{"compound": "Ge2S3H2", "space_group": "R-3", "system": "+0.75% biaxial strain in the (0001) plane", "method": "SevenNet-l3i5+D3(BJ) (machine-learned potential)", "remark": "doubtful: it relaxed to a cell whose proportions differ from the given one's by over 8%", "energy relative to the unstrained cell [meV/atom]": 0.134, "mean in-plane stress, positive in tension [GPa]": 0.138}